Simulation summary

rev-vdW-DF2//r2SCAN+rVV10 predicts that the reaction butanal → C4H7O* + H* (as an enolate) on amorphous Al2O3 with 7.2 OH per nm² (1.11 nm² cell) (remark: r2SCAN+rVV10 missed its lab check on barriers; includes a surface proton's move; one patch of a glass that a learned potential made; the slab has a lower form) has an activation barrier (from the adsorbed state) of 0.98 eV. ωB97M-V//r2SCAN+rVV10 gives the reaction C2H5* → C2H4 + H* at a full inhibitor layer of iodoethane (bound by EtI → C2H5* + I*; 1.7 per nm²) on a-HfO2 slab with 6.7 surface OH per nm² (supercell area of 1.19 nm²) (remark: r2SCAN+rVV10 missed its lab check on layers' densities and losses; one patch of a glass that a learned potential made) an activation barrier of 2.29 eV, a reaction energy (to the adsorbed products) of 1.01 eV, a reaction energy (to the separated products) of 1.51 eV and a desorption energy of the gaseous product of 0.50 eV.